First-principles data

A substitutional Mo impurity at the Sr site in cubic perovskite strontium metasilicate (1 out of 7) was studied in DD-r2SCANH, where its theoretical E_LUMO − E_HOMO equals 3.490 eV, its total magnetic moment per cell equals 4 μ_B and its largest on-site spin moment equals 3.258 μ_B.

Within HSE06, a (11-20) slab of rhombohedral V2AlC (vanadium aluminum carbide) [R3m] (8.6 Å thick layer) is found to have a theoretical bandgap of 0.00 eV. In the lab, bulk V2AlC (MAX phase) shows a band gap of 0 eV (metallic, no gap).

The (11-20) surface of BaZnSi [P63/mmc] (8.6 Å film) was studied in PBEsol, where its density of states within about 0.2 eV of the Fermi energy equals 0.234 states/eV per atom.

Within PBEsol, a neutral Nb vacancy (next to 4 Nb and 4 W) in orthorhombic WNb5 [Cmmm] (24-atom simulation cell, W-rich chemical potentials) is found to have a formation enthalpy of 3.75 eV.

Within HSE06, a neutral Sb vacancy (next to 2 Al and 2 Ga) in GaAl3Sb4 [Amm2] (32-atom cell, from the pure elements) (remark: doubtful: it includes the strain energy of another functional's geometry) is found to have a formation enthalpy of 3.82 eV.

monoclinic ZnCd3Se3Te [Cm] was studied in PBEsol, where its volume per atom equals 28.0 Å3/atom.

A (110) slab of cubic Zn2TiMg [Fm-3m] (6.7 Å thick layer) was studied in PET-MAD-S 1.6 (machine-learned potential), where its surface energy γ equals 1.26 J m-2.

Within PBEsol+SOC, U3RuRh2Sn3 [P-6] is found to have a density of states within about 0.4 eV of the Fermi energy of 1.717 states/eV per atom, a largest on-site spin moment of 1.565 μ_B, a magnitude of the largest atomic orbital magnetic moment of 2.203 μ_B and a ΔH_mix relative to URuSn (P31m) and URhSn (P31m) of -10.48 meV atom⁻¹.

Within PBEsol, Fe3Ni7 [C2/m] is found to have an E_f of -0.06 eV per atom.

Within PBEsol, a neutral Ga-on-Pd antisite in PdNi3Ga3Al [R3] (32-atom cell, from the pure elements) is found to have a formation enthalpy of 1.42 eV.

A (11-20) slab of hexagonal CaHSBr [P63mc] (8.7 Å thick layer) was studied in PBEsol, where its conduction band minimum below the vacuum level equals 2.28 eV.

tetragonal Sn2IrRhCa [P4/nmm] was studied in MACE-MPA-0 (machine-learned potential), where its E_f equals -0.55 eV per atom.

Within HSEsol, a neutral Ga-on-In antisite (site 2 of 2) in triclinic Al3GaIn2Sb6 [P1] (36-atom supercell) is found to have a theoretical largest energy gap near the Fermi level of 1.100 eV and a theoretical E_LUMO − E_HOMO of 1.100 eV.

Within r2SCAN, AcMnOTe2 [C2/m] (remark: not the ground state) is found to have a density of states within about 0.4 eV of the Fermi energy of 0.250 states/eV per atom, a spin polarization near E_F of 78.26 % and a largest on-site spin moment of 4.178 μ_B.

Within SevenNet-0+D3(BJ) (machine-learned potential), monoclinic K2Ti2O5 (potassium dititanate) [C2/m] is found to have a volume per atom of 15.7 Å3/atom.

A substitutional Pt impurity at the Pd site (site 1 of 5) in tetragonal AgPd14Nb [P4/mmm] (1 out of 28) was studied in PBEsol, where its density of states within about 0.4 eV of the Fermi energy equals 1.110 states/eV per atom.

The (010) surface of Ag2In [Pnma] (6.3 Å film) was studied in LDA (remark: doubtful: it includes the strain energy of another functional's geometry), where its surface energy γ equals 1.03 J m-2.

A neutral Al-on-In antisite in orthorhombic AlIn2Sc5N8 [C222] (supercell size: 48 atoms, reference: pure elements) was studied in PBEsol, where its formation enthalpy equals -2.86 eV.

A neutral Zn vacancy (site 2 of 3) in orthorhombic SnZn5Ca6 [Immm] (24-atom supercell) was studied in r2SCAN, where its density of states within about 0.4 eV of the Fermi energy equals 0.521 states/eV per atom.

Within r2SCAN, monoclinic Zr15C11NO3 [Cm] is found to have a unit-cell edge length a of 5.747 Å, a b-axis length of 9.955 Å and a lattice parameter c of 13.63 Å.

Within N12, Fe substituting for In (site 4 of 4) in In6NP5 [Pmm2] (1 in 12) (remark: doubtful: it includes the strain energy of another functional's geometry) is found to have a substitutional energy of 1.68 eV.

A neutral Te vacancy (site 2 of 4) in triclinic Mo4SSe3Te4 [P1] (supercell size: 24 atoms, reference: pure elements) was studied in rVV10 (remark: doubtful: it relaxed to a cell whose proportions differ from the given one's by over 8%), where its formation enthalpy equals 2.14 eV.

A substitutional Sb impurity at the Ta site in AlTa2C MAX phase (1 out of 16) was studied in r2SCAN, where its density of states within about 0.4 eV of the Fermi energy equals 0.338 states/eV per atom.

Within HSE06, a (11-20) slab of rhombohedral AlCrF6 [R-3] (7.4 Å thick layer) is found to have a theoretical bandgap of 4.42 eV.

rhombohedral CaGe2P2 [R-3m] was studied in rVV10, where its theoretical bandgap equals 0.00 eV.

hexagonal AlRhU [P-62m] was studied in rVV10, where its density of states within about 0.4 eV of the Fermi energy equals 1.537 states/eV per atom, its spin polarization near E_F equals 49.26 % and its largest on-site spin moment equals 1.786 μ_B. Experimentally, AlRhU (P-62m) has an ordered moment of 0.94 μB (ZrNiAl type, for U, polarized neutron diffraction).

Within HSE06, a neutral Te-on-Mo antisite (site 2 of 2) in triclinic VMo2WTe8 [P1] (24-atom supercell) (remark: doubtful) is found to have a total magnetic moment per cell of 1.809 μ_B and a largest on-site spin moment of 1.945 μ_B.

A (100) slab of orthorhombic Pd3S [Cmcm] (7.3 Å thick layer) was studied in PBEsol, where its density of states within about 0.2 eV of the Fermi energy equals 0.497 states/eV per atom.

Within rVV10, Cs2MgZnTl2F8 [Amm2] (remark: doubtful: it includes the strain energy of another functional's geometry) is found to have a ΔH_mix relative to CsMgTlF4 (I4mm) and CsZnTlF4 (I4mm) of 0.600 meV atom⁻¹.

A neutral Hf vacancy (site 2 of 4) in trigonal ZrHf4Se5Te5 [P3m1] (supercell size: 45 atoms, reference: pure elements) was studied in optB86b-vdW (remark: doubtful: it includes the strain energy of another functional's geometry), where its formation enthalpy equals 4.46 eV.

A film, in (001) orientation, of TiScSi (≈7-Å-thick layer, indices in the ordered crystal's lattice basis) was studied in PBEsol, where its density of states within about 0.2 eV of the Fermi energy equals 0.807 states/eV per atom.

Within PBEsol, monoclinic AlGaInSb3 [Cm] is found to have a theoretical largest energy gap near the Fermi level of 0.274 eV and a theoretical E_LUMO − E_HOMO of 0.274 eV.